First-principles data

crystal & symmetry & theory & remark & formation energy [eV per atom] \\
\hline
CaMg2Ru & Cmcm & DFT-LDA & doubtful: it includes the strain energy of another functional's geometry & 0.02 \\
CaFeCoC2 & I-4m2 & r2SCAN+rVV10 & doubtful: it includes the strain energy of another functional's geometry & -0.06 \\